First-principles data

Calculations on WMo<sub>2</sub>Te<sub>6</sub> [C2/m] with r²SCAN+rVV10 yield a d<sub>min</sub>(Mo–first shell) of 2.591 angstrom and a d<sub>max</sub> from Mo to its first coordination shell of 3.127 angstrom. Calculations on Ca<sub>3</sub>MgMo<sub>4</sub>O<sub>16</sub> [C2] with r²SCAN yield a d<sub>min</sub>(Mo–first shell) of 1.761 angstrom. With r²SCAN, we obtain for V<sub>2</sub>MoO<sub>8</sub> [C2/m] a d<sub>min</sub>(Mo–first shell) of 1.855 angstrom and a d<sub>max</sub> from Mo to its first coordination shell of 1.928 angstrom. Calculations on Mo<sub>3</sub>WO<sub>12</sub> [Cm] with r²SCAN+rVV10 yield a d<sub>min</sub>(Mo–first shell) of 1.671 angstrom and a d<sub>max</sub> from Mo to its first coordination shell of 2.143 angstrom. With r²SCAN, we obtain for TaNb2Mo3 [P2/m] a d<sub>min</sub>(Mo–first shell) of 2.758 angstrom and a d<sub>max</sub> from Mo to its first coordination shell of 2.822 angstrom.